DFT results

[MS0] palmierite-type V2Sr3O8, sodium substituting for strontium (10-fold site), site fraction 1/6 (remark: doubtful: it includes the strain energy of another functional's geometry): substitution energy = 5.32 eV
[MACE-MPA-0 (machine-learned potential)] NiPS in No. 14: formation energy = -0.36 eV per atom
[GGA-PBEsol] Au2RhBa5 in No. 55, neutral gold monovacancy, supercell size: 32 atoms, reference: pure elements: formation energy = 1.44 eV
[r2SCAN meta-GGA] HgGeSe in No. 11, (010) surface, 9.9 Å thick layer: ionization potential = 4.50 eV
[HSE06 hybrid DFT] W2VGeSi5 in No. 42, (010) surface, 20.4 Å thick layer: density of states within about 0.2 eV of the Fermi level = 0.317 states/eV per atom
[HSE06 hybrid DFT] Ge7C in No. 44, neutral carbon-on-germanium antisite defect (site 2 of 7), in the carbon-rich limit, using a cell of 32 atoms (remark: doubtful: it includes the strain energy of another functional's geometry): formation energy = 2.78 eV
[PBEsol+D3(BJ)] ZnBeS2, (11-20)-oriented film, slab thickness ca. 7 Å, Miller indices {110} in the underlying cubic lattice, Se substitution at the outermost S positions: computed band gap = 2.95 eV
[GGA-PBEsol] VTe5, 2D slab: work function = 4.46 eV
[r2SCAN meta-GGA] Nb4Ti2CN5 in No. 1: lattice constant a = 4.366 Å, lattice constant b = 5.361 Å, lattice constant c = 6.186 Å
[GGA-PBEsol] ordered CaZn2In0.5Ga1.5 in No. 115, magnesium substituting for indium, site fraction 1/4: density of states within about 0.4 eV of the Fermi level = 0.353 states/eV per atom
[GGA-PBEsol] IrBaSbO6 in No. 149, (11-20) surface, 8.0 Å thick layer: largest spin moment on one atom = 0.411 μB
[GGA-PBEsol] Ga2In3Y3N8 in No. 6, neutral nitrogen monovacancy (site 5 of 8), supercell size: 32 atoms, reference: pure elements: formation energy = 1.70 eV
[PBEsol+DMFT] V2S in No. 129, neutral sulfur-on-vanadium antisite defect (14-fold site), cell size N_atoms = 24: largest lasting moment of a d shell in the paramagnet = 0.293 μB, largest instantaneous moment of a d shell = 1.890 μB
[r2SCAN meta-GGA] Ag2SnSTe2 in Cmc21: formation energy = -0.19 eV per atom
[BLYP] Pt2Ta in No. 71, (010) surface, 9.8 Å thick layer: density of states within about 0.2 eV of the Fermi level = 0.801 states/eV per atom
[HSE06 hybrid DFT] KMnCl3 in P21/m, (001) surface, 8.0 Å film (remark: not the ground state): net magnetic moment = 1.00 μB per atom
[r2SCAN meta-GGA] CuY3Mg3Si2 in No. 189, hafnium substituting for yttrium, site fraction 1/9: lattice constant a = 7.138 Å, lattice constant c = 4.242 Å, mean distance from the doped site to its 15 nearest neighbours = 3.269 Å, change in volume per atom = -2.156 %
[HSE06 hybrid DFT] TaLu2LaO7 in No. 63: computed widest gap near the Fermi level = 5.206 eV, computed gap between filled and empty levels = 5.206 eV
[v2-sregTM] AlAg in No. 59: density of states within about 0.4 eV of the Fermi level = 0.250 states/eV per atom
[rev-vdW-DF2] NbSeO5 in No. 1: computed widest gap near the Fermi level = 2.814 eV, computed gap between filled and empty levels = 2.814 eV
[r2SCAN+rVV10] W2Re2SSe7 in P1, neutral F interstitial, 24-atom cell, from the pure elements: formation energy = -2.02 eV
[GGA-PBEsol] Al3Ti4 in No. 176: density of states within about 0.4 eV of the Fermi level = 0.758 states/eV per atom, shear modulus (Hill average) = 67.41 GPa, Young's modulus (Hill average) = 170.1 GPa, elastic constant C11 = 207.8 GPa, elastic constant C12 = 68.55 GPa, elastic constant C13 = 78.07 GPa
[SCAN] ordered Au2Si0.5Ge0.5O3 in No. 1 (remark: doubtful: it includes the strain energy of another functional's geometry): formation energy = -0.98 eV per atom
[GGA-PBEsol] SrV2O6 in C2/m, (010) surface, 5.4 Å film: ionization potential = 6.65 eV